Calculated properties

Task: estimate the DFT-PBEsol result for a Hf dopant on a U site in U3As4 in I-43d (1 out of 12).
Answer: length of lattice vector a 8.338 Å, average nearest-neighbor distance at the 8-coordinate dopant site 2.833 Å and atomic volume change ΔΩ/Ω0 -0.992 %

Q: What does DFT (r2SCAN) give for a Ni dopant on a vanadium site in zircon-type lutetium orthovanadate (1 out of 6)?
A: The length of lattice vector a is 7.006 Å, the c-axis lattice parameter is 6.226 Å, the average nearest-neighbor distance at the 4-coordinate dopant site is 1.737 Å and the atomic volume change ΔΩ/Ω0 is -0.089 %.

Q: What does DFT (r2SCAN) give for Bi substituting for Se (next to 4 Cd) in Cd7HgS6Se2 in P3m1 (1 in 6)?
A: The length of lattice vector a is 4.210 Å, the c-axis lattice parameter is 27.72 Å, the average nearest-neighbor distance at the 4-coordinate dopant site is 2.821 Å and the atomic volume change ΔΩ/Ω0 is 1.100 %.

Q: What does DFT (r2SCAN) give for Cd7S5Se2 in I-4m2?
A: The length of lattice vector a is 4.210 Å and the c-axis lattice parameter is 41.59 Å.

Q: What does DFT (r2SCAN) give for a Ni dopant on an Al site in RuPdGaAl in F-43m (x_Ni = 25%)?
A: The length of lattice vector a is 6.003 Å, the average nearest-neighbor distance at the 8-coordinate dopant site is 2.604 Å and the atomic volume change ΔΩ/Ω0 is -1.201 %.

Task: estimate the DFT (r2SCAN) result for bcc iron in Im-3m.
Answer: length of lattice vector a 2.863 Å
Experimentally, it has a = 2.866 Å (bcc, 293 K, high-purity iron).

Q: What does DFT (r2SCAN) give for a Fe dopant on a Cu site in NiCu2Sn4 in R-3m (1 out of 8)?
A: The length of lattice vector a is 4.212 Å, the c-axis lattice parameter is 26.54 Å, the average nearest-neighbor distance at the 8-coordinate dopant site is 2.696 Å and the atomic volume change ΔΩ/Ω0 is -0.045 %.

Task: estimate the DFT-PBEsol result for A15 niobium-tin in Pm-3n.
Answer: length of lattice vector a 5.256 Å
When it is measured, a = 5.289 Å (beta-W type, polycrystal, X-ray diffraction).

Q: What does DFT (r2SCAN) give for In2Ga5P4As3 in Cm?
A: The length of lattice vector a is 17.50 Å, the unit-cell parameter b is 4.001 Å and the c-axis lattice parameter is 9.808 Å.

Task: estimate the DFT (r2SCAN) result for a W dopant on a Sc site (12-fold site) in Sc4PdIn3 in P4/mmm (x_W = 6.25%).
Answer: length of lattice vector a 3.258 Å, c-axis lattice parameter 15.77 Å, average nearest-neighbor distance at the 12-coordinate dopant site 3.092 Å and atomic volume change ΔΩ/Ω0 -1.607 %

Q: What does DFT-PBEsol give for P substituting for Te (next to 2 Cd, 1 Mg and 1 Zn) in Mg2CdZnTe4 in Cm (1 in 16)?
A: The length of lattice vector a is 16.63 Å, the unit-cell parameter b is 4.402 Å, the c-axis lattice parameter is 7.778 Å, the average nearest-neighbor distance at the 4-coordinate dopant site is 2.466 Å and the atomic volume change ΔΩ/Ω0 is -2.220 %.

Task: estimate the DFT (r2SCAN) result for a Ge dopant on an As site (next to 1 Cs, 3 K and 7 Rb) in CsRb3K2As2 in P3m1 (1 out of 8).
Answer: length of lattice vector a 5.937 Å, c-axis lattice parameter 11.11 Å, average nearest-neighbor distance at the 11-coordinate dopant site 3.784 Å and atomic volume change ΔΩ/Ω0 1.561 %

Q: What does DFT (r2SCAN) give for Ge substituting for As in In2Ga2N3As in P3m1 (1 in 4)?
A: The length of lattice vector a is 3.540 Å, the c-axis lattice parameter is 11.82 Å, the average nearest-neighbor distance at the 4-coordinate dopant site is 2.424 Å and the atomic volume change ΔΩ/Ω0 is -0.249 %.

Q: What does DFT (r2SCAN) give for a Ga dopant on an Al site (next to 6 Ni) in Pt2Ni2Cu2Al9 in P-3m1 (1 out of 27)?
A: The length of lattice vector a is 4.138 Å, the c-axis lattice parameter is 14.97 Å, the average nearest-neighbor distance at the 6-coordinate dopant site is 2.493 Å and the atomic volume change ΔΩ/Ω0 is 0.021 %.

Task: estimate the hybrid DFT (HSE06) result for Fe substituting for Si (site 1 of 4) in 8H-SiC in P63mc (3.12% Fe).
Answer: length of lattice vector a 3.073 Å, c-axis lattice parameter 20.10 Å, average nearest-neighbor distance at the 4-coordinate dopant site 1.895 Å and atomic volume change ΔΩ/Ω0 0.105 %

Q: What does DFT (r2SCAN) give for AgAsS in Pnma?
A: The length of lattice vector a is 12.02 Å, the unit-cell parameter b is 3.874 Å and the c-axis lattice parameter is 6.042 Å.